We ran r2SCAN on the Sr4Zr4O11(10-1) surface (Pm, no. 6) (remark: may be polar) and found that its surface energy per unit area is 1.21 J/m^2.

When the (107) surface of TaW2Mo2 (I4/mmm) is calculated with r2SCAN, the surface energy per unit area is 3.48 J/m^2.

When the (210) surface of Y2RuAl (Fm-3m) is calculated with r2SCAN, the surface energy per unit area is 1.21 J/m^2.

We ran r2SCAN on the tetragonal CaTiO3 perovskite(112) surface and found that its surface energy per unit area is 1.19 J/m^2.

When the Zr11Ge5O32(001) surface (P-4, no. 81) is calculated with r2SCAN, the surface energy per unit area is 1.24 J/m^2.

We ran PBEsol on the ScTi2Ir3(001) surface (C2/m, no. 12) and found that its surface energy per unit area is 2.05 J/m^2.

When the La3Pt3Bi4(310) surface (I-43d, no. 220) is calculated with r²SCAN+rVV10, the surface energy per unit area is 1.02 J/m^2.

We ran r2SCAN on the (101) surface of Ba5SrMg2Si4O16 (P2/c) and found that its surface energy per unit area is 0.92 J/m^2.